Computed values

Formula  Symmetry  Theory  Result  experiment
Pt2Si  P-62m, no. 189  PBE  density 15.56 g/cm3; decomposition energy (negative if stable) 99 meV per atom; atomization energy per atom 5.83 eV/atom; DOS at the Fermi level 0.20 per eV per atom  density 16.271 g/cm³ (β, Fe2P type, X-ray density)
YCo2Ge2  I4/mmm, no. 139  PBE  density 7.37 g/cm3; decomposition energy (negative if stable) -87 meV per atom; atomization energy per atom 4.95 eV/atom; DOS at the Fermi level 0.62 per eV per atom  -
Si4H11Cl3  P1, no. 1  r2SCAN+D4  density 1.34 g/cm3  -
CsRbLiI3  Cmcm, no. 63  r2SCAN  density 3.86 g/cm3; decomposition energy (negative if stable) 6 meV per atom; atomization energy per atom 2.76 eV/atom  -
inverse perovskite Rb3AuO  -  r2SCAN  density 4.67 g/cm3; decomposition energy (negative if stable) 12 meV per atom; atomization energy per atom 2.45 eV/atom  -
Rb2CoSe2  Ibam  r2SCAN  density 4.05 g/cm3; decomposition energy (negative if stable) -51 meV per atom; atomization energy per atom 3.25 eV/atom  -
HfH3(BH4)  Pccm, no. 49  PBE  density 4.65 g/cm3; decomposition energy (negative if stable) 112 meV per atom; atomization energy per atom 3.31 eV/atom  -
CaRh4P2  Cmmm, no. 65  r2SCAN+rVV10  density 8.10 g/cm3; decomposition energy (negative if stable) 89 meV per atom; atomization energy per atom 5.48 eV/atom; DOS at the Fermi level 0.61 per eV per atom  -
AuInTe2  I-42m, no. 121  r2SCAN+rVV10  density 7.05 g/cm3; atomization energy per atom 3.14 eV/atom  -
MgBeF4  Pmn21  PBE  density 2.84 g/cm3; decomposition energy (negative if stable) 52 meV per atom; atomization energy per atom 4.98 eV/atom  -
CuCd(OH)4  Pm, no. 6  r2SCAN+D4  density 4.41 g/cm3; decomposition energy (negative if stable) 77 meV per atom  -
LiPtPb  P6_3/mmc, no. 194  r2SCAN  density 11.98 g/cm3; decomposition energy (negative if stable) 1 meV per atom; atomization energy per atom 3.81 eV/atom; DOS at the Fermi level 0.33 per eV per atom  -